Calculations on Ag₂Ca₂La (P4/mbm) with r2SCAN yield a La 5d orbital occupancy per atom of 2.7, a mean energy of the filled lanthanum 5d states measured from the Fermi level of -1.11 eV, a La 4f orbital occupancy per atom of 0.1, a mean energy of the filled lanthanum 4f states measured from the Fermi level of -1.64 eV, an Ag 4d orbital occupancy per atom of 9.8 and a mean energy of the filled silver 4d states measured from the Fermi level of -5.05 eV.

Calculations on AgLa₂Pd₃Sn₄ (P4̄m2) with r2SCAN yield an Ag 4d orbital occupancy per atom of 9.7, a mean energy of the filled silver 4d states measured from the Fermi level of -5.24 eV, a Sn 5s orbital occupancy per atom of 1.4, a mean energy of the filled tin 5s states measured from the Fermi level of -7.64 eV, a Sn 5p orbital occupancy per atom of 2.8 and a mean energy of the filled tin 5p states measured from the Fermi level of -2.78 eV.

With r2SCAN, we obtain for Ba3Sn8Bi (P3m1) a Bi 6s orbital occupancy per atom of 1.9, a mean energy of the filled bismuth 6s states measured from the Fermi level of -10.83 eV, a Bi 6p orbital occupancy per atom of 3.4 and a mean energy of the filled bismuth 6p states measured from the Fermi level of -2.26 eV.

Calculations on K5Ti2F12 (P1) with r2SCAN+U yield a K 3p orbital occupancy per atom of 6.0, a potassium 3p band centre (filled states only, valence band top at zero) of -14.21 eV, a Ti 3d orbital occupancy per atom of 1.8, a titanium 3d band centre (filled states only, valence band top at zero) of -5.83 eV, a F 2p orbital occupancy per atom of 5.6 and a fluorine 2p band centre (filled states only, valence band top at zero) of -6.00 eV.

Calculations on stannite-type CuInS₄Zn₂ with r2SCAN yield an In 5p orbital occupancy per atom of 1.6, a S 3p orbital occupancy per atom of 5.0 and a sulfur 3p band centre (filled states only, valence band top at zero) of -3.65 eV.

Calculations on MoCrIr6 (P4/mmm) with r2SCAN yield a Mo 4d orbital occupancy per atom of 5.1, a mean energy of the filled molybdenum 4d states measured from the Fermi level of -3.69 eV, a Cr 3d orbital occupancy per atom of 4.9, a mean energy of the filled chromium 3d states measured from the Fermi level of -2.41 eV, an Ir 5d orbital occupancy per atom of 7.8 and a mean energy of the filled iridium 5d states measured from the Fermi level of -3.74 eV.

With r2SCAN, we obtain for Sr2NiHfS5 (Cmc21) a Ni 3d orbital occupancy per atom of 8.4, a nickel 3d band centre (filled states only, valence band top at zero) of -3.00 eV, a Hf 5d orbital occupancy per atom of 2.6, a S 3p orbital occupancy per atom of 5.0 and a sulfur 3p band centre (filled states only, valence band top at zero) of -3.10 eV.

Calculations on Au₂Ni₄Si₇ (C2/m) with r2SCAN yield a Ni 3d orbital occupancy per atom of 8.9, a mean energy of the filled nickel 3d states measured from the Fermi level of -3.37 eV, an Au 5d orbital occupancy per atom of 9.6, a mean energy of the filled gold 5d states measured from the Fermi level of -5.41 eV, a Si 3p orbital occupancy per atom of 2.9 and a mean energy of the filled silicon 3p states measured from the Fermi level of -4.85 eV.